Computed values

Compound  Space group  Case  Theory  Remark  Result
hydroxyl-terminated monoclinic HfO2(-111) with 2.3 terminal and 2.3 bridged OH per nm²  -  band of the O-H stretch of OH bonded to Hf and Zr (one mode per cell) at the reacting site after the step O-H* + ZrCl4 → O-ZrCl3* + HCl, supercell cross-section 1.3 nm²  r2SCAN+rVV10  such values missed their lab check in r2SCAN+rVV10; the product may have lower forms  band position (harmonic approximation) 3779 cm^-1; band position with Morse anharmonic correction 3590 cm^-1; harmonic frequency of the deuterated isotopologue (D replacing H) 2750 cm^-1
bare Ru(0001)  -  band of the antisymmetric C-H stretch of CH3 bonded to Ga (4 modes per cell) at the reacting site after the step GaMe3 → GaMe2* + Me*, 1.0 nm² cell  rev-vdW-DF2  such values missed their lab check in r2SCAN+rVV10; the product may have lower forms  intensity-weighted average harmonic wavenumber 3035 cm^-1
α-cristobalite SiO2(101) with 4.9 single silanols per nm²  -  band of the O-H stretch of weakly hydrogen-bonded OH bonded to Si (the higher in wavenumber of 2 such; 2 modes per cell) at the reacting site before the step O-H* + SiMe3(NC4H8) → O-SiMe2(NC4H8)* + CH4, 1.6 nm² cell  rev-vdW-DF2  such values missed their lab check in r2SCAN+rVV10  intensity-weighted average harmonic wavenumber 3622 cm^-1
bare Si(001)-2×1  -  band of the Ge-H stretch of GeH bonded to three Si (one mode per cell) at the reacting site after the step H2O(g) → OH* + H* (at the two atoms of one dimer (bare Si and bare Ge)), supercell cross-section 2.4 nm²  rev-vdW-DF2  the product may have lower forms  band position (harmonic approximation) 1985 cm^-1
amorphous InGaZnO4 with a surface OH density of 6.9 nm⁻²  -  band of the Hf-O stretch of OH bonded to Ga and Hf (one mode per cell) at the reacting site after the step O-HfCl3* + H2O → O-HfCl2(OH)* + HCl (earlier: HfCl4 binds at O-H and loses Cl as HCl), supercell cross-section 1.2 nm²  r2SCAN+rVV10  such values missed their lab check in r2SCAN+rVV10; one small patch, and a learned potential made the glass; other bonds also changed, which the equation doesn't show; the product may have lower forms  band position (harmonic approximation) 524 cm^-1; harmonic frequency of the deuterated isotopologue (D replacing H) 501 cm^-1
cubic zinc selenide  -  Zn-site vacancy paired with a substitutional Al impurity at the Zn site (VZn–AlZn), charge -1, Cs symmetry, local vibrational mode: the 2nd highest of 3, mainly a stretch of Se-Al  PBEsol at r2SCAN's lattice  -  vibrational wavenumber in the harmonic approximation using a cell with 64 sites and a single k point 323 cm^-1
zinc-blende AlAs  F-43m  Si on Al's site next to Te on As's site, charge 0, C3v symmetry, local vibrational mode: the 3rd highest of 3, in a phonon gap  HSE06 at r2SCAN's lattice  its lab check passed, but had no case like this  vibrational wavenumber in the harmonic approximation using a cell with 64 sites and a single k point 248 cm^-1
wurtzite GaN  P63mc  Sc on Ga's site next to interstitial N, charge 0, C1 but nearly Cs symmetry, local vibrational mode: the 3rd highest of 3, in a phonon gap  RPBE at r2SCAN's lattice  its lab check passed, but had no case like this  harmonic wavenumber ν̃ 385 cm^-1